| compound | space group | system | theory | remark | result |
|---|---|---|---|---|---|
| AuCu3-type YSn3 | - | (110)-oriented single crystal, current direction [001], completely diffuse boundary scattering at the surfaces | r2SCAN + a Boltzmann size-effect model | not checked against measurements; its bulk resistivity comes from a calculation that missed its lab check; the phonons aren't converged | ρ(295 K) of a square wire, w = h = 5 nm 47.4 μΩ cm; ρ(295 K) of a square wire, w = h = 10 nm 37.3 μΩ cm; ρ(295 K) of a square wire, w = h = 20 nm 32.4 μΩ cm |
| V3B4 | Immm, #71 | (101) surface orientation, in-plane transport direction orthogonal to [010], no grain boundaries, purely diffuse surface scattering | r2SCAN + a Boltzmann size-effect model | not checked against measurements; its bulk resistivity comes from a calculation that missed its lab check | ρ(295 K) of a square wire, w = h = 5 nm 30.0 μΩ cm; ρ(295 K) of a square wire, w = h = 10 nm 19.9 μΩ cm; ρ(295 K) of a square wire, w = h = 20 nm 15.0 μΩ cm |
| ZrIr | Cmcm, #63 | (011)-oriented single crystal, current direction [100], completely diffuse boundary scattering at the surfaces | r2SCAN + a Boltzmann size-effect model | not checked against measurements; its bulk resistivity comes from a calculation that missed its lab check | ρ(295 K) of a square wire, w = h = 5 nm 14.3 μΩ cm; ρ(295 K) of a square wire, w = h = 10 nm 11.1 μΩ cm; ρ(295 K) of a square wire, w = h = 20 nm 9.33 μΩ cm |
| CaNiN | P42/mmc | (100) top surface, current along [010], single crystal with fully diffuse surfaces | r2SCAN + a Boltzmann size-effect model | not checked against measurements; its bulk resistivity comes from a calculation that missed its lab check | ρ(295 K) of a square wire, w = h = 5 nm 6.80 μΩ cm; ρ(295 K) of a square wire, w = h = 10 nm 4.78 μΩ cm; ρ(295 K) of a square wire, w = h = 20 nm 3.73 μΩ cm |
| hexagonal ReB2 | P6_3/mmc, #194 | orientation-averaged, single crystal, diffuse surface scattering (p = 0) | r2SCAN+SOC + a Boltzmann size-effect model | not checked against measurements; its bulk resistivity comes from a calculation that missed its lab check | ρ(295 K) of a square wire, w = h = 5 nm 38.7 μΩ cm; ρ(295 K) of a square wire, w = h = 10 nm 24.1 μΩ cm; ρ(295 K) of a square wire, w = h = 20 nm 16.7 μΩ cm; ρ(295 K) of a square wire, w = h = 50 nm 12.3 μΩ cm |
| cubic Laves phase HfMo2 | - | orientation-averaged, single crystal, diffuse surface scattering (p = 0) | PBEsol + a Boltzmann size-effect model | not checked against measurements; its bulk resistivity comes from a calculation that missed its lab check | ρ(295 K) of a square wire, w = h = 5 nm 34.3 μΩ cm; ρ(295 K) of a square wire, w = h = 10 nm 22.9 μΩ cm; ρ(295 K) of a square wire, w = h = 20 nm 17.2 μΩ cm; ρ(295 K) of a square wire, w = h = 50 nm 13.8 μΩ cm |
| CaCu2Si2 | I4/mmm, #139 | (100) surface orientation, in-plane transport direction orthogonal to [010], no grain boundaries, purely diffuse surface scattering | r2SCAN + a Boltzmann size-effect model | not checked against measurements; its bulk resistivity comes from a calculation that missed its lab check | ρ(295 K) of a square wire, w = h = 5 nm 23.2 μΩ cm; ρ(295 K) of a square wire, w = h = 10 nm 15.3 μΩ cm; ρ(295 K) of a square wire, w = h = 20 nm 11.0 μΩ cm |
| Hf2Si | I4/mcm, #140 | (100) surface orientation, in-plane transport direction orthogonal to [001], no grain boundaries, purely diffuse surface scattering | r2SCAN + a Boltzmann size-effect model | not checked against measurements; its bulk resistivity comes from a calculation that missed its lab check | ρ(295 K) of a square wire, w = h = 5 nm 101 μΩ cm; ρ(295 K) of a square wire, w = h = 10 nm 67.5 μΩ cm; ρ(295 K) of a square wire, w = h = 20 nm 50.1 μΩ cm |
| D023 Al3Zr | - | top surface (101), transport within that plane at right angles to [010], monocrystalline, completely diffuse boundary scattering, D0_23 ordering | r2SCAN + a Boltzmann size-effect model | not checked against measurements; its bulk resistivity comes from a calculation that missed its lab check | ρ(295 K) of a square wire, w = h = 5 nm 90.2 μΩ cm; ρ(295 K) of a square wire, w = h = 10 nm 52.7 μΩ cm; ρ(295 K) of a square wire, w = h = 20 nm 33.6 μΩ cm |
| L12 TaRh3 | Pm-3m | averaged over orientations, single crystal with fully diffuse surfaces | PBEsol + a Boltzmann size-effect model | not checked against measurements; its bulk resistivity comes from a calculation that missed its lab check | ρ(295 K) of a square wire, w = h = 5 nm 27.2 μΩ cm; ρ(295 K) of a square wire, w = h = 10 nm 17.7 μΩ cm; ρ(295 K) of a square wire, w = h = 20 nm 12.8 μΩ cm; ρ(295 K) of a square wire, w = h = 50 nm 9.79 μΩ cm |
| LaNi2Si | R-3m, #166 | (10-11)-oriented single crystal, current direction [-12-10], completely diffuse boundary scattering at the surfaces | r2SCAN + a Boltzmann size-effect model | not checked against measurements; its bulk resistivity comes from a calculation that missed its lab check | ρ(295 K) of a square wire, w = h = 5 nm 27.9 μΩ cm; ρ(295 K) of a square wire, w = h = 10 nm 19.8 μΩ cm; ρ(295 K) of a square wire, w = h = 20 nm 15.8 μΩ cm |
| Rh2Si | Pnma, #62 | (100) surface orientation, in-plane transport direction orthogonal to [010], no grain boundaries, purely diffuse surface scattering | r2SCAN + a Boltzmann size-effect model | not checked against measurements; its bulk resistivity comes from a calculation that missed its lab check | ρ(295 K) of a square wire, w = h = 5 nm 60.1 μΩ cm; ρ(295 K) of a square wire, w = h = 10 nm 50.7 μΩ cm; ρ(295 K) of a square wire, w = h = 20 nm 46.3 μΩ cm |